Computed values

[DD-PBE0 on r²SCAN+rVV10 geometries] a (100) superlattice of anatase TiO2 and ZrO2, 1 and 1 cation planes in turn, stress-free, space group P21/m (remark: not checked against measurements): calculated band-gap energy = 4.39 eV
[HSE06 on r²SCAN+rVV10 geometries] polar orthorhombic (Pca21) ZrO2 with Ti on 6.25% of the cation sites, (111) film at -3% biaxial strain, one quasi-random Zr30Ti2O64 cell, lowest unconstrained path found for polarization reversal in 32 formula units: calculated band-gap energy (at the transition state) = 4.81 eV
[HSE06] dual cation-doped m-HfO2 (P21/c) with Al on 12.5% and Ge on 6.25% of cation sites and charge-compensating vacancies on 3.12% of O sites, stress-free, one quasi-random Hf26Al4Ge2O62 cell (remark: not checked against measurements): calculated band-gap energy (counting any defect levels) = 5.24 eV
[DD-PBE0 on r²SCAN+rVV10 geometries] rutile TiO2 with 2 Y for Ti and 1 O vacancy in 8 formula units, lowest arrangement found, (101) film clamped to the lattice of MoO2, space group P1 (remark: not checked against measurements): calculated band-gap energy = 4.29 eV
[r²SCAN+rVV10] polar orthorhombic (Pca21) ZrO2 with Sc on 6.25% of the cation sites and compensating vacancies on 1.56% of the O sites, (001) film at -2% biaxial strain, one quasi-random Zr30Sc2O63 cell (remark: not checked against measurements): calculated band-gap energy (counting any defect levels) = 3.78 eV
[HSE06 on r²SCAN+rVV10 geometries] Ca-Ta co-doped h-BN-like GaN (25% Ca, 12.5% Ta of cation sites), constrained to be planar, stress-free, one quasi-random Ga30Ca12Ta6N48 cell (remark: this method missed its lab check): calculated band-gap energy (counting any defect levels) = 2.37 eV
[PBEsol] Lu-substituted GaN in the zinc blende structure, with a Lu cation site fraction of 4.17%, stress-free, one quasi-random Ga46Lu2N48 cell (remark: the same calculation in HSE06 missed its lab check): calculated band-gap energy (counting any defect levels) = 1.77 eV
[HSE06 on r²SCAN+rVV10 geometries] cubic rocksalt (B1) Ga0.75Sc0.25N with 12.5% indium substitution on the cation sublattice, stress-free, one quasi-random Ga30Sc12In6N48 cell (remark: this method missed its lab check): calculated band-gap energy (counting any defect levels) = 2.51 eV
[HSE06 on r²SCAN+rVV10 geometries] non-polar orthorhombic (Pbcn) HfO2 with Sr on 3.12% of the cation sites and compensating vacancies on 1.56% of the O sites, clamped to the polar phase's (001) plane at -1% biaxial strain, in its own lowest orientation, one quasi-random Hf31SrO63 cell (remark: not checked against measurements): calculated band-gap energy (counting any defect levels) = 5.38 eV
[r²SCAN+rVV10] carbon-doped HfO2 in the polar Pca2_1 phase, C on 3.12% of cation sites, stress-free, one quasi-random Hf31CO64 cell (remark: not checked against measurements): calculated band-gap energy (counting any defect levels) = 4.38 eV
[HSE06 on r²SCAN+rVV10 geometries] ZrO2 (polar orthorhombic, No. 29) doped with Ca and Ta on 3.12% and 6.25% of the cation sites respectively, stress-free, one quasi-random Zr29Ta2CaO64 cell, uniform polarization reversal with the polar and spacer layers swapping roles (remark: the band's highest image may be no saddle; another path to the same state is lower): calculated band-gap energy (at the transition state) = 5.81 eV
[HSE06 on r²SCAN+rVV10 geometries] SnS-type GeS monolayer, at +1% biaxial strain, relaxed from a polar start (remark: not checked against measurements): calculated band-gap energy = 2.47 eV
[r2SCAN] polar orthorhombic (Pca21) ZrO2 with Y on 12.5% of the cation sites and compensating vacancies on 3.12% of the O sites, (111) film at +2% biaxial strain, one quasi-random Zr28Y4O62 cell (remark: not checked against measurements; the polar phase is strongly distorted; a more distorted form of the stress-free polar phase is lower): calculated band-gap energy (counting any defect levels) = 3.99 eV
[HSE06 on r²SCAN+rVV10 geometries] polar orthorhombic (Pca21) HfO2 with Al on 12.5% of the cation sites and compensating vacancies on 3.12% of the O sites, stress-free, one quasi-random Hf28Al4O62 cell, lowest unconstrained path found for polarization reversal in 32 formula units (remark: a more distorted form of the stress-free polar phase is lower): calculated band-gap energy (at the transition state) = 4.98 eV
[HSE06 on r²SCAN+rVV10 geometries] polar orthorhombic (Pca21) ZrO2 with Ba on 3.12% of the cation sites and compensating vacancies on 1.56% of the O sites, (111) film at -1% biaxial strain, one quasi-random Zr31BaO63 cell, uniform polarization reversal with oxygen crossing the cation planes, through Pbcm: calculated band-gap energy (at the transition state) = 5.00 eV
[HSE06] wurtzite-structure ZnO with 4.17% cation-site occupancy by tin and 4.17% charge-compensating metal-site vacancies, stress-free, one quasi-random Zn44Sn2O48 cell (remark: this method missed its lab check): calculated band-gap energy (counting any defect levels) = 2.19 eV